{"formula": "SrTh2GeBiSb", "sg": "P3m1", "xc": "r2SCAN+rVV10", "bulk modulus [GPa]": 61}
{"formula": "CsErO2", "sg": "P63/mmc", "xc": "HSE06", "remark": "4f levels left out", "theoretical bandgap [eV]": 4.14}
{"formula": "Y3IrC", "sg": "Cmcm", "xc": "r2SCAN", "mean atomic volume [Å³/atom]": 21.2}
{"formula": "Mg7Zn10As2Te14", "sg": "Fmm2", "xc": "DD-r2SCANH with spin-orbit coupling", "theoretical bandgap [eV]": 2.24}